Simulation summary

Within TASK on r²SCAN+rVV10 geometries, a shorted metal-ferroelectric-metal structure of Pca2_1 Hf₀.₅Zr₀.₅O₂(001) with W(110) as top and bottom electrodes (8 cation layers thick, ordered cation sublattice, bcc W matched to the film's in-plane cell, single-domain model with abrupt interfaces, polarization taken relative to cubic fluorite, Ru-substituted first electrode plane at the top interface, polarization pointing away from that interface) (remark: the same calculation in HSE06 missed its lab check) is found to have an electron Schottky barrier height with polarization pointing away from the interface of 2.28 eV, an n-type SBH (polarization into the interface) of 2.40 eV, a hole Schottky barrier height with polarization pointing away from the interface of 3.05 eV and a Schottky barrier for holes Φ_Bp (P toward the contact) of 2.94 eV.
a wurtzite-phase Al₀.₆₇Sc₀.₃₃N(0001) layer between two molybdenum (110) contacts held at the same potential (8 cation planes thick, ordered alloy with zigzag chains of the rarer cation, bcc Mo strained to fit the film, abrupt single-domain model, with 1/3 N removed and 1/3 O added for each outermost cation at its top interface, polarized toward the top interface) was studied in TASK on r²SCAN+rVV10 geometries (remark: the same calculation in HSE06 missed its lab check), where its electron Schottky barrier height with polarization pointing away from the interface equals 1.34 eV, its n-type SBH (polarization into the interface) equals 1.16 eV, its hole Schottky barrier height with polarization pointing away from the interface equals 2.58 eV and its Schottky barrier for holes Φ_Bp (P toward the contact) equals 2.76 eV.